DFT results

When tetrakis(tert-butoxo)hafnium adsorbed on a full inhibitor layer of ethanol (bound by EtOH + OH* → C2H5O* + H2O; 5.9 per nm²), less one molecule per cell, on amorphous HfO2 with 6.7 OH per nm² (1.19 nm² cell) is calculated with r²SCAN+rVV10 (remark: crowded by its periodic images; one patch of a glass that a learned potential made), the nearest-neighbour distance from the molecule's H to surface Hf is 3.40 angstrom and the Hf height of the precursor above the pristine layer's top heavy atom is 1.3 angstrom.

When HfCl4 adsorbed on a full inhibitor layer of (3-aminopropyl)triethoxysilane (bound by APTES → SiC7H18NO2* + C2H5O*; 1.3 per nm²) on bare W(110) slab (1.48 nm² cell, gas at 10 Pa) is calculated with transition-state theory on optB88-vdW//r²SCAN+rVV10 (remark: not checked against measurements; the adsorbed precursor has a lower state, perhaps behind a barrier; the reference layer relaxed to a lower form; with estimated vibrations), the log10 θ_mol,eq (fractional, non-reactive) at 250 °C is -7.3.

We ran transition-state theory on rev-vdW-DF2//r²SCAN+rVV10 on the reaction C3H4F3S* → C3H4F3* + S* at a full inhibitor layer of CF3C2H4SH (bound by CF3C2H4SH → C3H4SF3* + ½ H2; 6.1 per nm²) on bare Cu(111) (1.48 nm² cell) (remark: r2SCAN+rVV10 missed its lab check on layers' densities and losses; a structure isn't fully relaxed; the product can fall back, so it assumes a further step that takes 1 s; the products may lie far above their lowest places; with estimated vibrations) and found that its common logarithm of the net per-site reaction rate in s⁻¹ at 150 °C, competition from other reactions ignored is -14.2, its common logarithm of the net per-site reaction rate in s⁻¹ at 250 °C, competition from other reactions ignored is -11.6, its common logarithm of the net per-site reaction rate in s⁻¹ at 350 °C, competition from other reactions ignored is -9.8 and its common logarithm of the net per-site reaction rate in s⁻¹ at 450 °C, competition from other reactions ignored is -8.5.

We ran transition-state theory on rev-vdW-DF2//r²SCAN+rVV10 on the reaction O-H* + RuCp2 → O-Ru(C5H5)* + CpH (RuCp2 = bis(cyclopentadienyl)ruthenium) on a-SiO2 in the dried state (surface concentration of free OH: 1.4/nm²) with Si sites that are strained and exposed (1.45 nm² cell, gas at 10 Pa) (remark: this method missed its lab check on sticking probabilities; one patch of a glass that a learned potential made; the slab has a lower form) and found that its common logarithm of the net per-site reaction rate in s⁻¹ at 150 °C, competition from other reactions ignored is -17.9, its common logarithm of the net per-site reaction rate in s⁻¹ at 250 °C, competition from other reactions ignored is -13.5, its common logarithm of the net per-site reaction rate in s⁻¹ at 350 °C, competition from other reactions ignored is -10.6 and its common logarithm of the net per-site reaction rate in s⁻¹ at 450 °C, competition from other reactions ignored is -8.6.

When the reaction [C8H18O3P]* + HfCl4 → Cl* + [C8H18O3P]HfCl3* at a full inhibitor layer of octylphosphonic acid (bound by OctPO3H2 → PC8H18O3* + ½ H2; 5.7 per nm²) on bare Ru(0001) slab (1.57 nm² cell, gas at 10 Pa) is calculated with transition-state theory on optB88-vdW//r²SCAN+rVV10 (remark: not checked against measurements; a lower path may exist; from a constrained structure, not a true saddle; the top may be a constrained point on the way into the layer; with estimated vibrations), the log10(k/s⁻¹) from the adsorbed state at 250 °C is -25.1.

We ran rev-vdW-DF2//r²SCAN+rVV10 on the reaction [C8H17O3P]H* + MoCl5 → [C8H17O3P]MoCl4* + HCl at a full inhibitor layer of octylphosphonic acid (bound by OctPO3H2 → PC8H18O3* + ½ H2; 5.0 per nm²) on bare TiN(100) (1.78 nm² cell) (remark: not checked against measurements) and found that its reaction energy with the products still adsorbed, referenced to the separated reactants is -0.40 eV and its ΔE, separated reactants → separated products is 0.23 eV.